Compound  Symmetry  System  Theory  Remark  Result
In7AlP8  F-43m  -  evGW@r2SCAN  -  theoretical direct band gap 1.724 eV
NbCoMo4  Cmm2  +1.6% biaxial strain in the (001) plane  MS0  -  density of states within about 0.2 eV of the Fermi energy 0.704 states/eV per atom
V2PdN  R-3m  -  DFT (PBEsol)  -  average volume per atom 11.4 Å³/atom
ordered GeS0.2Se0.6Te0.2  #160  -  r2SCAN+SOC  doubtful: it includes the strain energy of another functional's geometry  formation enthalpy -0.13 eV per atom
Ni2ZnSi2  #139  -  DFT (PBEsol)  without LO-TO splitting  highest-frequency Γ mode without LO–TO splitting 526 cm⁻¹
Hg3SeTe2  #25  -  DFT (PBEsol)  metallic, and in good metals electrons carry most of the heat; the lattice part leaves out scattering by electrons, so may be too high  lowest zone-center optical phonon frequency (negative if imaginary) 17.08 cm⁻¹; Tr(κ_L)/3 at 300 K 0.795 W/mK; average lattice thermal conductivity of the isotopically pure crystal at 300 K 0.796 W/mK
Zn3SeTe2  P63mc  -  Stillinger-Weber (force field)  -  lowest zone-center optical phonon frequency (negative if imaginary) 32.27 cm⁻¹
MnIrZrMg  #216  -  hybrid DFT (HSE06)  without LO-TO splitting  highest-frequency Γ mode without LO–TO splitting 293 cm⁻¹